Calculated properties

| crystal | space group | case | theory | remark | result |
|---|---|---|---|---|---|
| bare Ru(0001) | - | band of the antisymmetric C-H stretch of CH3 bonded to N (the 3rd highest in wavenumber of 3 such; one mode per cell) at the reacting site after the step Ta(NMe2)5 → Ta(NMe2)4* + NMe2*, 1.0 nm² cell | rev-vdW-DF2 | such values missed their lab check in r2SCAN+rVV10; the product may have lower forms | ω_harm 2839 cm-1 |
| bare GaN(10-10) | - | Al atom (bonded to 2 C and Cl, and to N of the surface) of intact adsorbed AlMe2Cl, coverage 1.01 per nm² | HSE06 ΔSCF on r2SCAN+rVV10 geometries | its lab check passed, but had no case like this; its calibration, in a metal, may not carry over; at best metastable, as a reacted form is lower | Al 2p3/2 core-level binding energy (CLBE, from the surface's pre-adsorption vacuum level, aligned to one measured peak) 77.83 eV |
| ZrCl4 adsorbed on bare Si(111), with adatoms and rest atoms (2×2) | - | coverage 0.65 per nm², intact | ωB97M-V//r2SCAN+rVV10 | the same calculation in r2SCAN+rVV10 missed its lab check; partly dissociated, with a bond stretched by over 18%; at best metastable, as a reacted form is lower in r2SCAN+rVV10 | adsorption energy E_ads (negative = exothermic) -1.63 eV |
| a single Zn adatom on TiN(111), with a full layer of NH in the places of the next N | - | unreacted with the surface | PBEsol | the same calculation in r2SCAN+rVV10 missed its lab check; an idealized termination | single-atom adsorption strength relative to the gas-phase atom (higher = more strongly bound) 0.13 eV |
| Si-N cleavage reaction in silicon nitride wet etching by aqueous H2F3⁻ (model cluster Si(OH)2F-NHSiH3) | - | 3 further explicit waters, etchant at 1 mol/L, associative path | ωB97M-V/C-PCM//B3LYP-D4 | this method missed its lab check | G(reactant complex) − G(separated reactants) at 25 °C 8.7 kJ/mol; activation free energy ΔG‡ from the isolated reactants to TS1 at 25 °C (H transfer with formation of the Si-F bond) 51.0 kJ/mol; G(adduct intermediate) − G(separated reactants) at 25 °C -8.1 kJ/mol; ΔG_TS2 relative to the free reactants (Si-N breaking, T = 25 °C) -3.5 kJ/mol; ΔG(separated reactants → product complex) at 25 °C -22.3 kJ/mol |
| lone In adatom at a step of Cu(100) whose edge runs along a close-packed row | - | - | r2SCAN+rVV10 | - | distance to the nearest Cu atom at the step's foot 2.66 angstrom; AIM atomic charge at the step's foot 0.32 e; magnitude of the Hirshfeld-partitioned spin moment at the step foot 0.00 Bohr magnetons |
| pristine amorphous HfO2 surface | - | ligand transfer O* + SO2Cl2 → O-SO2Cl* + Cl*, which hands Cl to a top Hf atom (originally bonded to 5 O), 1.19 nm² cell | ωB97M-V//r2SCAN+rVV10 | not checked against measurements; one patch of a glass that a learned potential made | activation energy from the adsorbed state 0.60 eV; energy of the TS referenced to the separated reactants -0.53 eV |
| amorphous In-Zn oxide (In:Zn = 2:1) | - | In atom (bonded to 5 O and 1 H; to 5 O without the defect; 1.93 Å from the defect) at an O vacancy with one H 2.5 Å away (charge -1; as H on metal; the missing O was bonded to 4 In; the metals nearest to the vacant site are In at 1.6 Å, In at 1.9 Å, In at 2.4 Å, In at 2.6 Å and Zn at 3.6 Å) | r2SCAN | such values missed their lab check, which had only other elements; a learned potential made the glass; it may ionize in a larger cell; metals trap two of the electrons, and in HSE06 such forms are almost never as stable as charge +1 | nuclear quadrupole interaction constant C_Q(¹¹⁵In) 198 MHz; asymmetry parameter η of the electric field gradient tensor 0.75 |
| T-phase (P42/nmc) Hf0.5Zr0.5O2 (101) film with 6 layers of metal ions and vacuum on both sides | - | indexed on a 3.6 × 3.6 × 5.2 Å cell, Hf and Zr in alternate planes, bare, doped with 1 N for O and 1 F for O per 45 Å² cell, dopants in the outermost cation layer | LDA on r2SCAN+rVV10 geometries | not checked against measurements; the doped film is only metastable | energy of solution of N from HF and NH3, releasing H2O 0.942 eV per N; Δ(E_vac,near − E_vac,far) on doping (faces near to and far from the dopants) -0.20 eV |
| Os–Hg pair (neutral atoms, isolated) | - | lowest electronic state found, classical scattering by the repulsive part of the potential, by centre-of-mass energy | scalar-relativistic ωB97M-V | not checked against measurements | σm at 100 eV 5.82 Å²; σm at 300 eV 3.83 Å²; σm at 1000 eV 2.29 Å²; σm at 3000 eV 1.34 Å² |
| amorphous oxide of In and Ga in the atomic ratio 3:1 | - | O atom (bonded to 2 In and 1 Ga; 3.39 Å from the defect) at an O vacancy (charge +2; the missing O was bonded to 2 In and 2 Ga; nearest metals Ga at 2.3 Å, In at 2.3 Å, Ga at 2.4 Å, In at 2.6 Å and Ga at 3.4 Å) | r2SCAN | not checked against measurements; a learned potential made the glass; includes a lasting rearrangement of the glass; without the cell's charged background, about 0.2 eV higher per unit of positive charge; with the core hole its sign may differ | O 1s binding energy shift in the initial-state approximation, relative to the O mean in the pristine film 0.00 eV; initial-state O 1s core-level shift (CLS) from the same atom's binding energy in the pristine structure 0.13 eV |
| the aqueous cleavage of the Si-O bond of Si(OH)3-OH by HF2⁻ | - | 4 further explicit waters, etchant at 1 mol/L, an alternative to the lowest path found, associative path | r2SCAN-D4/SMD//B3LYP-D4 | this method missed its lab check | ΔG‡(25 °C, largest rise from reactants or any earlier minimum) 54.6 kJ/mol |
| bilayer of GaSe-type GaInS2 (S-In-Ga-S from the bottom) on GaSe in AbbA BaaB stacking | - | sites lettered from the bottom, anions in capitals, strained to a common lattice | rev-vdW-DF2 | not checked against measurements | calculated band gap 1.06 eV |
| OsAl | Pm-3m | Y migration by the vacancy mechanism, on Al's site, paired with a vacancy of Al | r2SCAN | in the lowest pair an atom of Os has filled the Al vacancy and left its own site empty | Q_Bader(Y), lowest-energy state 1.51 e; local magnetic moment on Y in the most stable configuration 0 Bohr magnetons; relaxation volume in the lowest-energy state 10.6 Å^3; shortest Y-Os distance in the lowest-energy state 2.70 angstrom; shortest Y-Al distance in the lowest-energy state 2.94 angstrom |
| RuSi | Pm-3m | dissolved Re, rich limits set by the pure elements or spontaneous vacancies, ignoring other compounds | RPBE on r2SCAN geometries | the same calculation in r2SCAN missed its lab check; may not be converged with the cell's size; this route is in doubt | activation energy for Si-vacancy-mediated diffusion at equilibrium under Ru-rich conditions, referenced to the most stable site 4.61 eV; equilibrium Ea for Si-vacancy-assisted diffusion from the ground-state site, Si-rich 6.02 eV |
| amorphous oxide of In and Zn in the atomic ratio 1:2 | - | O atom (of a hydroxyl; neighbours In at 2.17 Å (which has 5 O), In at 2.33 Å (6 O), In at 2.34 Å (5 O); H at 0.970 Å; 0.97 Å from the defect) at interstitial H (charge +1; as a hydroxyl; nearest metals In at 2.5 Å, In at 2.5 Å, In at 2.6 Å, In at 2.7 Å and In at 3.5 Å), 1 eV broadening, energy scale calibrated to ZnO's measured peak | LAK with a full core hole on r2SCAN geometries | such values missed their lab check; a learned potential made the glass; includes a lasting rearrangement of the glass | O K-edge absorption onset at a cross section of 0.25 Mb 533.27 eV; O K-edge XAS centroid (528–548 eV) 539.08 eV; O K-edge NEXAFS peak position (1st of 2) 535.6 eV; O K-edge XAS peak position (peak 2 of 2) 540.5 eV |